With rev-vdW-DF2, we obtain for surface-bound CH3F on silicon-terminated CoSi2(111) a zero-point energy change on adsorption (ΔZPE) of 0.02 eV, a net QTAIM charge on the adsorbate of -0.03 e, a work function shift on adsorption at 1 adsorbate per 1.12 nm² of -0.29 eV and a largest harmonic frequency of the adsorbed species of 3039 1/cm. Calculations on CH3CHCH2 on Ir(211) with rev-vdW-DF2 yield a zero-point energy change on adsorption (ΔZPE) of 0.01 eV, a net QTAIM charge on the adsorbate of -0.08 e, a work function shift on adsorption at 1 adsorbate per 1.09 nm² of -0.51 eV and a largest harmonic frequency of the adsorbed species of 3004 1/cm.